* bare (11-20) face of 4H-SiC, surface Si atom (bonded to 3 C, and to O of the adsorbate; level with the adsorbate-free surface's top heavy atom) beside reacted MeOH (split into CH3O (on Si) and H (on C)), coverage 0.93 per nm²: r2SCAN+rVV10 (remark: other products may be lower) shortest bond length Si-C 1.82 Å, longest bond length Si-C 1.95 Å, bond length Si-O (to the adsorbate) 1.65 Å